First-principles data

| formula | symmetry | theory | remark | formation energy from the elements [eV/atom] | experimental value |
|---|---|---|---|---|---|
| hexagonal AlGaPd<sub>2</sub>Mg<sub>4</sub> | P-6m2, No. 187 | DFT-r2SCAN | - | -0.51 | - |
| cubic zinc nitride | Ia-3, No. 206 | r2SCAN+D4 | doubtful: it includes the strain energy of another functional's geometry | -0.07 | formation enthalpy = -23 kJ/mol (cubic) |
| monoclinic Y<sub>6</sub>CSe<sub>3</sub>S<sub>2</sub> | C2/m, No. 12 | PET-OMat-S (machine-learned potential) | - | -1.73 | - |
| Co4PdNi | P-6m2 | WC | doubtful: it includes the strain energy of another functional's geometry | 0.06 | - |
| SrAu2Ga | P63/mmc | r2SCAN+SOC | doubtful: it includes the strain energy of another functional's geometry | -0.63 | - |
| monoclinic Mn<sub>2</sub>Pt<sub>3</sub>Ni<sub>3</sub>La<sub>4</sub>Si<sub>8</sub> | C2, No. 5 | DFT-r2SCAN | - | -0.92 | - |
| triclinic CdZn<sub>3</sub>Mg<sub>4</sub>S<sub>8</sub> | P1, No. 1 | DFT-r2SCAN | - | -1.28 | - |
| orthorhombic CoFe<sub>3</sub>Mn | Imm2, No. 44 | DFT-r2SCAN | doubtful: it includes the strain energy of another functional's geometry | 0.35 | - |
| tetragonal Ag<sub>2</sub>NaCl<sub>3</sub> | I4/mmm, No. 139 | PET-OMAD-S+D3(BJ) (machine-learned potential) | - | -0.93 | - |
| Gd3CuO6 | P-1 | SevenNet-0+D3(BJ) (machine-learned potential) | - | -2.82 | - |
| orthorhombic Mn<sub>8</sub>WMoV<sub>6</sub> | Fmmm, No. 69 | WC | doubtful: it includes the strain energy of another functional's geometry | -0.21 | - |
| monoclinic TlAl<sub>3</sub>Ni<sub>6</sub>Y<sub>2</sub> | C2/m, No. 12 | DFT-r2SCAN | - | -0.45 | - |
| orthorhombic Co<sub>2</sub>Mo<sub>3</sub>Fe<sub>9</sub> | Amm2, No. 38 | MACE-MPA-0 (machine-learned potential) | - | 0.09 | - |
| TiPt4Au4 | Cm | DFT-r2SCAN | - | -0.32 | - |
| monoclinic Rh<sub>3</sub>PdLa<sub>4</sub> | Cm, No. 8 | LAK | doubtful: it includes the strain energy of another functional's geometry | -0.77 | - |
| monoclinic CoK<sub>2</sub>F<sub>2</sub>Br<sub>2</sub> | C2/m, No. 12 | MS-PBEl | doubtful: it includes the strain energy of another functional's geometry | -1.84 | - |
| orthorhombic MgBaS<sub>2</sub> | Pmmn, No. 59 | mBEEF | doubtful: it includes the strain energy of another functional's geometry | -2.00 | - |
| MgTb | Pm-3m | DFT-PBEsol | - | -0.06 | - |
| orthorhombic Mo<sub>2</sub>SSe<sub>3</sub> | Pmn2<sub>1</sub>, No. 31 | PET-OMat-S (machine-learned potential) | doubtful: it includes the strain energy of another functional's geometry | -0.72 | - |
| Mg2NbPd3 | P4/mmm | r2SCAN+D3(BJ)-ATM | - | -0.56 | - |
| α-strontium metasilicate | - | MS0 | doubtful: it includes the strain energy of another functional's geometry | -3.19 | formation enthalpy = -371.2 kcal/mol (single crystal, 298 K) |
| tetragonal Al<sub>5</sub>AgNi<sub>4</sub> | P4/mmm, No. 123 | DFT-HSE06 | doubtful: it includes the strain energy of another functional's geometry | -0.59 | - |
| triclinic Ag<sub>2</sub>Y<sub>2</sub>S<sub>2</sub>TeSe | P1, No. 1 | MS0 | - | -1.30 | - |
| SrNbIr | P4/nmm | DFT-r2SCAN | - | -0.40 | - |
| orthorhombic Hf<sub>2</sub>TiCr<sub>2</sub>N<sub>5</sub> | Imm2, No. 44 | DFT-r2SCAN | - | -1.49 | - |
| SrNiGa3 | I4mm | r2SCAN+rVV10 | - | -0.47 | - |
| monoclinic Sn<sub>4</sub>Pd<sub>2</sub>La<sub>3</sub> | C2/m, No. 12 | DFT-HSE06 | doubtful: it includes the strain energy of another functional's geometry | -0.99 | - |
| CsRb2CrF6 | Fm-3m | vdW-DF | doubtful: it includes the strain energy of another functional's geometry | -3.09 | - |
| monoclinic In<sub>3</sub>YLa<sub>2</sub>S<sub>6</sub> | C2/m, No. 12 | DFT-PBEsol | - | -1.41 | - |
| tetragonal NbTiSb | P4/nmm, No. 129 | DFT-PBEsol | - | -0.36 | - |
| tetragonal HfPt<sub>3</sub>La<sub>2</sub>Ge<sub>4</sub> | P-4m2, No. 115 | DFT (LDA) | doubtful: it includes the strain energy of another functional's geometry | -0.95 | - |
| orthorhombic Ta<sub>2</sub>TiGe<sub>6</sub> | C222, No. 21 | DFT-HSE06 | doubtful: it includes the strain energy of another functional's geometry | -0.35 | - |